According to HISS, Hf-site Ga near the a-HfO2/a-In3GaZn2O8 interface (layer: amorphous In3GaZn2O8, distance from interface 1: 0.1 Å, bonded atoms: 6 O) (remark: one site in one model; a metastable level in HSE06; involves a charge at which the stack's own anions bond to each other; the same calculation in HSE06 missed its lab check) has a (+1/0) charge transition level above the a-In3GaZn2O8 VBM of 2.19 eV.